Calculations on Fe substituting for Pt (5-fold site) in CaPt2GaSi in Cmme (1 in 12) with r²SCAN yield a density of states within about 0.4 eV of the Fermi level of 0.516 states/eV per atom, a spin polarisation near the Fermi level of -4.24 %, a net spin moment of the cell of 2.879 μB and a largest spin moment on one atom of 2.587 μB. Calculations on Ba2VS4 in I4/mmm with PBEsol yield a density of states within about 0.4 eV of the Fermi level of 0.408 states/eV per atom, a spin polarisation near the Fermi level of 59.43 % and a largest spin moment on one atom of 0.743 μB. With HSE06, we obtain for a neutral Mg vacancy (8-fold site) in Mg3Pd4Al2 in P-3m1 (36-atom cell) a density of states within about 0.4 eV of the Fermi level of 0.337 states/eV per atom. Calculations on LaNiO3 in R-3c with HSE12 yield a density of states within about 0.4 eV of the Fermi level of 0.085 states/eV per atom, a spin polarisation near the Fermi level of 100 % and a largest spin moment on one atom of 1.285 μB. With SOGGA, we obtain for a neutral In vacancy defect (11-fold site) in CuIn2 in I4_1/acd, tetragonal (24-atom cell) a density of states within about 0.4 eV of the Fermi level of 0.340 states/eV per atom. With PBEsol, we obtain for In replacing Co in Heusler MnCo2Si in Fm-3m, cubic (6.25% In) a density of states within about 0.4 eV of the Fermi level of 0.406 states/eV per atom, a spin polarisation near the Fermi level of 39.88 %, a net spin moment of the cell of 40 μB and a largest spin moment on one atom of 2.978 μB. Calculations on Zn replacing Mg in MgNbGa2 in P4/mmm, tetragonal (1 in 8) with PBEsol yield a density of states within about 0.4 eV of the Fermi level of 0.559 states/eV per atom. Calculations on Ge replacing Al (8-fold site) in HfNi4Al3 in R-3m, rhombohedral (1 in 12) with HSE06 yield a density of states within about 0.4 eV of the Fermi level of 0.391 states/eV per atom. Calculations on Sn replacing In in Np2Pd2In in P4/mbm, tetragonal (1 in 6) with HSE06 (remark: not the ground state; doubtful: the cells may be in different spin or electronic states, so their differences needn't come from the stated change) yield a density of states within about 0.4 eV of the Fermi level of 0.476 states/eV per atom, a spin polarisation near the Fermi level of 11.67 % and a net spin moment of the cell of 48.36 μB. With AM05, we obtain for BaLaAl2O6 in Fm-3m, cubic a density of states within about 0.4 eV of the Fermi level of 0.627 states/eV per atom. With PBEsol, we obtain for Ag6NiRh2Au3 in Cmmm a density of states within about 0.4 eV of the Fermi level of 0.889 states/eV per atom, a spin polarisation near the Fermi level of -20.73 %, a shear modulus (Hill average) of 42.13 GPa, a Young's modulus (Hill average) of 116.1 GPa, a highest zone-centre vibration of the computed cell of 207.8 cm⁻¹ and a largest spin moment on one atom of 0.424 μB. With TM, we obtain for Sn replacing Hf (15-fold site) in Hf3Se in Cmcm, orthorhombic (1 in 18) a density of states within about 0.4 eV of the Fermi level of 0.653 states/eV per atom. Calculations on MoSn2 in I4/mcm with HSE06 yield a density of states within about 0.4 eV of the Fermi level of 0.284 states/eV per atom. Calculations on antiperovskite Y3SnC with PBEsol yield a density of states within about 0.4 eV of the Fermi level of 0.421 states/eV per atom. With LDA, we obtain for Cd substituting for Pd in PdIn in Pm-3m (1 in 16) a density of states within about 0.4 eV of the Fermi level of 0.341 states/eV per atom. With BLYP, we obtain for RhPt4 in R-3m, rhombohedral a density of states within about 0.4 eV of the Fermi level of 1.565 states/eV per atom. Calculations on a neutral Nb vacancy defect (site 3 of 3) in Ta2Nb5 in I4/mmm, tetragonal (35-atom cell) with r²SCAN yield a density of states within about 0.4 eV of the Fermi level of 1.308 states/eV per atom. Calculations on Cd replacing Mg in BaSr2Mg in C2/m, monoclinic (1 in 8) with r²SCAN yield a density of states within about 0.4 eV of the Fermi level of 1.060 states/eV per atom. Calculations on Cu replacing Sn in SnZrNb2S8 in P3m1, trigonal (1 in 4) with r2SCAN+D3(BJ) yield a density of states within about 0.4 eV of the Fermi level of 0.405 states/eV per atom. With N12-SX, we obtain for MgLa2Pd3As4 in P-4m2, tetragonal a density of states within about 0.4 eV of the Fermi level of 0.266 states/eV per atom. With r²SCAN, we obtain for Fe11Si5 in Pm-3m, cubic a density of states within about 0.4 eV of the Fermi level of 0.718 states/eV per atom, a spin polarisation near the Fermi level of -11.30 % and a largest spin moment on one atom of 2.832 μB. With PBEsol, we obtain for a neutral Sn-on-Rh antisite defect (site 1 of 3) in Sr2Rh4Ga3Sn in P-4m2, tetragonal (30-atom cell) a density of states within about 0.4 eV of the Fermi level of 0.507 states/eV per atom. With SOGGA, we obtain for a neutral Y vacancy defect (20-fold site) in Y3Zn2Al7 in R-3m, rhombohedral (48-atom cell) a density of states within about 0.4 eV of the Fermi level of 0.339 states/eV per atom. Calculations on a neutral Ca vacancy defect in Ca2LaAlN in P4/mmm, tetragonal (30-atom cell) with TM yield a density of states within about 0.4 eV of the Fermi level of 0.768 states/eV per atom.